First-principles data

PET-OMat-S (machine-learned potential) predicts that substitutional Ba on the K site (10-fold site) in K4CdAs2 (R-3m) (sublattice concentration 1/16) has a substitution energy of -0.9 eV.
GGA-PBE predicts that substitutional Cu on the Cd site (site 3 of 3) in ordered Cd0.75Zn0.25Se0.25Te0.75 (R3m) (sublattice concentration 1/12) has a substitution energy of 1.1 eV.
PBE+D2 predicts that substitutional Cd on the Ga site in Sc2GaN3 (P-3m1) (sublattice concentration 1/4) (remark: doubtful: it includes the strain energy of another functional's geometry) has a substitution energy of 2.8 eV.
r²SCAN predicts that Mn substituting for Fe (site 1 of 2) in Fe2CoNiB4 (Pm) (1 in 8) (remark: doubtful: it includes the strain energy of another functional's geometry) has a substitution energy of -0.4 eV.
r²SCAN predicts that P substituting for C in CaC2-II (C2/c) (1 in 16) has a substitution energy of 1.2 eV.
PET-OMat-S+D3(BJ) (machine-learned potential) gives substitutional Ta on the Mo site (site 3 of 4) in ordered MoS1.25Se0.75 (P3m1) (sublattice concentration 1/12) a substitution energy of -0.6 eV.
GGA-PBE gives substitutional Si on the Sb site in a sheet of GeBiSbTe4 (sublattice concentration 1/4) (remark: doubtful: it includes the strain energy of another functional's geometry) a substitution energy of 0.8 eV.
LDA predicts that substitutional Zn on the Al site in NiAl2 (P-3m1) (sublattice concentration 1/18) has a substitution energy of 0.4 eV.
PET-MAD-S 1.6 (machine-learned potential) gives substitutional N on the C site (next to 2 Mo and 4 W) in ordered W0.5Mo0.5C (Pmm2) (sublattice concentration 1/16) a substitution energy of -0.7 eV.
MACE-MPA-0 (machine-learned potential) predicts that Cd substituting for Al in zinc-blende AlAs (F-43m) (1 in 27) has a substitution energy of 1.2 eV.
PBEsol+D3 gives substitutional P on the C site in Al2CS (R3m) (1 in every 7, with -3.6% equibiaxial strain parallel to (0001) in the ordered crystal's frame) (remark: doubtful: it includes the strain energy of another functional's geometry) a substitution energy of -0.2 eV.
GGA-PBEsol predicts that substitutional Zr on the La site in LaAlO3 (lanthanum aluminium oxide) (Imma) (sublattice concentration 1/8) has a substitution energy of 3.4 eV.
GGA-PBE predicts that substitutional Mn on the Fe site in rhombohedral bismuth iron oxide (R3c) (sublattice concentration 1/6) (remark: doubtful) has a substitution energy of -0.8 eV.
MACE-MPA-0 (machine-learned potential) predicts that substitutional W on the Ti site (site 2 of 2) in ordered Hf0.5Ti0.5N (P2/m) (sublattice concentration 1/6) has a substitution energy of 3.2 eV.
LDA gives B substituting for C (next to 4 Si) in SiGeC2 (P-4m2) (1 in 16) (remark: doubtful: it includes the strain energy of another functional's geometry) a substitution energy of 1.9 eV.
PET-OMat-S (machine-learned potential) predicts that substitutional Cl on the Se site in VSe2 (vanadium(IV) selenide) (P-3m1) (sublattice concentration 1/18) (remark: doubtful: it includes the strain energy of another functional's geometry) has a substitution energy of -1.0 eV.